According to PBEsol, a neutral Fe vacancy in K2FeO6I (Fm-3m) (40-atom cell, from the pure elements) (remark: not the ground state) has an E$_{form}$ of 5.1 eV. At the MACE-MPA-0 (machine-learned potential) level, a neutral Se vacancy (site 2 of 4) in Pb6SSe4Te (P1) (36-atom cell, from the pure elements) shows an E$_{form}$ of 1.9 eV. At the MACE-MPA-0 (machine-learned potential) level, a neutral Ti vacancy in TiPt6In (P4/mmm) (32-atom cell, from the pure elements) shows an E$_{form}$ of 4.4 eV. According to PBEsol, a neutral Pt-on-Pd antisite defect in tetragonal FePt$_{4}$PdP (No. 123) (pure-element reservoirs, 28-atom supercell) (remark: not the ground state) has an E$_{form}$ of 0.0 eV. At the SevenNet-0 (machine-learned potential) level, a neutral Mg-on-In antisite in Mg3In (P63/mmc) (24-atom cell, In-rich) shows an E$_{form}$ of 0.4 eV. According to HSE06, a neutral Mg-on-Sc antisite defect (site 1 of 2) in rhombohedral MgSc$_{2}$GeO$_{6}$ (No. 146) (pure-element reservoirs, 40-atom supercell) (remark: doubtful: it includes the strain energy of another functional's geometry) has an E$_{form}$ of 5.8 eV. According to MS1, a neutral Cl vacancy (next to 3 Cd) in a sheet of MgCd2Cl6 (27-atom cell, from the pure elements) (remark: doubtful: it includes the strain energy of another functional's geometry) has an E$_{form}$ of 3.3 eV. At the PET-OMat-S (machine-learned potential) level, a neutral Pt vacancy in TiFePt2 (P4/mmm) (32-atom cell, from the pure elements) shows an E$_{form}$ of 2.7 eV.